Calculated properties

GaAs (gallium arsenide) in F-43m, Ga vacancy at the Ga core of the perfect 60° dislocation, Burgers vector 1/2⟨110⟩, line along ⟨110⟩, glide plane (111), core structure: glide set, with a 5/7 ring and a single period, one defect per 16.0 Å of line; HSE06 on r2SCAN geometries (remark: the same calculation in r2SCAN missed its lab check in Si; includes the potential of a charged line, which depends on the cell); binding energy to the dislocation (positive = attractive) at a Fermi level 0.17 eV above the VBM 2.19 eV; binding energy to the dislocation (positive = attractive) at a Fermi level 1.08 eV above the VBM 1.75 eV
Si (silicon) in Fd-3m, interstitial Cu at the Frank partial of vacancy type, Burgers vector 1/3⟨111⟩, line along ⟨110⟩, fault plane (111), core structure: 5/7 ring, with every atom fourfold, one defect per 15.4 Å of line; DFT-r2SCAN (remark: this method missed its lab check); defect–dislocation binding energy for q = +1, positive for attraction 0.52 eV; defect–dislocation binding energy for q = 0, positive for attraction 0.83 eV; defect–dislocation binding energy for q = -1, positive for attraction 1.09 eV
SiC (silicon carbide) in P6₃mc, interstitial Li at the Si core of the basal 90° Shockley partial, 4H polytype, Burgers vector 1/3⟨1-100⟩, line along ⟨11-20⟩, glide plane (0001), core structure: glide set, with the double-period reconstruction, one defect per 12.3 Å of line; HSE06 on r2SCAN geometries (remark: the same calculation in r2SCAN missed its lab check in Si); binding energy to the dislocation (positive = attractive) at a Fermi level 0.6 eV above the VBM 0.52 eV; binding energy to the dislocation (positive = attractive) at a Fermi level 2.91 eV above the VBM 0.52 eV
InP (indium phosphide) in F-43m, O on P's site at the In core of the perfect 60° dislocation, Burgers vector 1/2⟨110⟩, line along ⟨110⟩, glide plane (111), core structure: glide set, with a 5/7 ring and a single period, one defect per 16.7 Å of line; HSE06 on r2SCAN geometries (remark: the same calculation in r2SCAN missed its lab check in Si; includes the potential of a charged line, which depends on the cell); binding energy to the dislocation (positive = attractive) at a Fermi level 0.24 eV above the VBM 0.79 eV; binding energy to the dislocation (positive = attractive) at a Fermi level 1.2 eV above the VBM 1.40 eV